1. NH2/NH-terminated β-Si3N4(10-10) (4.5 NH2 nm⁻², 4.5 NH nm⁻²), band of the antisymmetric N-H stretch of hydrogen-bonded NH2 bonded to Si (4 modes per cell) at the reacting site before the step N-H* + Hf(NMe2)4 → N-Hf(NMe2)3* + HNMe2, cell area 1.3 nm²: PBEsol (remark: not checked against measurements; rough, from few k-points) infrared intensity (per cell, summed over both in-plane directions) 130 km/mol
2. ferroelectric Pca2_1 ZrO2(001) film sandwiched between Ir(110) electrodes under short-circuit conditions, 8 cation planes thick, fcc Ir strained to fit the film, abrupt single-domain model, polarization counted from cubic fluorite, polarized from bottom to top, with one O moved from the film's outermost layer into the electrode at the top interface, one per 80 Å², neutral cell: LDA on r²SCAN+rVV10 geometries (remark: the same calculation in r2SCAN+rVV10 missed its lab check; an electrode reconstructed; the defect may be spread over several sites; includes a change in the film far from the defect; includes a slide or shear of the stack) energy to move that O into the electrode 4.74 eV
3. OsAl (space group Pm-3m), Zr migration by the vacancy mechanism, on Al's site, paired with a vacancy of Al: r2SCAN (remark: this method missed its lab check; an upper bound) activation energy of diffusion at a fixed vacancy concentration 3.96 eV
4. Si40O70 model of amorphous SiOₓ with x = 1.75, reaction Si-O + HCl → Si-Cl + H-O of one molecule with one Si-O bond, in the activated complex for reaction at Si in 4-fold O coordination, cleaving a typical 1.62 Å bond to O that links 2 Si at an angle of 127°: r²SCAN+rVV10 (remark: the glass is a bond-switching model) Bader charge of the attacked Si 3.19 e, Bader charge of the leaving O -1.54 e, Bader charge of the molecule's Cl -0.70 e, Bader charge of the transferred H 0.64 e
5. substitutional H on one Si site 5.3 Å below the Si-terminated ZrSi2(021) surface, axes c < a < b, H sits at the side of the vacancy, whose formation is included: BEEF-vdW on rescaled rev-vdW-DF2 geometries (remark: the same calculation in rev-vdW-DF2 missed its lab check on pure metals) substitution energy (H taken from gaseous ½ H2, Si returned to solid Si) 2.26 eV
6. insertion reaction Si(CH3)4 + SiCl2 → CH3Si(CH3)2SiCl2CH3 in the gas phase: ωB97X-D3(BJ) Si-C distance (reacting bond in the first reactant) 1.88 Å, Si-C Mayer bond order (reacting bond in the first reactant) 1.12, Hirshfeld charge on the Si in the first reactant 0.39 e
7. initially bare ZrN(100), after adsorbing 7.2 S per nm², removal of one surface atom as Zr(g), 0.84 nm² cell: rev-vdW-DF2//r²SCAN+rVV10 (remark: not checked against measurements; a rebuilt layer, which a real surface needn't reach; an upper bound; the slab may be too thin) removal energy (at the easiest site found, with any ligands taken from the surface) 10.85 eV
8. HCOOH* → HCO* + OH* on CO/Ir(111) (CO precoverage = 3.9 nm⁻²), surface cell area 1.03 nm²: RPBE//rev-vdW-DF2 (remark: the reactant is unbound in this method, so this means little) activation barrier from the adsorbed reactant 0.79 eV